Calculated properties

compound  theory  computed band gap [eV]
monoclinic K2SnCl6  HSE06  4.13